(cyclopentadienyl)tris(dimethylamido)hafnium adsorbed on a full inhibitor layer of bis(dimethylamino)dimethylsilane (bound by SiMe2(NMe2)2 → SiC4H12N* + C2H6N*; 1.3 per nm²), less one molecule per cell, on bare W(110) (1.48 nm² cell) was studied in r²SCAN+rVV10, where its minimum C(molecule)–W(surface) distance equals 2.14 Å, its elevation of the precursor's Hf above the highest non-hydrogen atom of the undisturbed layer equals 0.8 Å and its Bader charge of the adsorbate equals -1.04 e.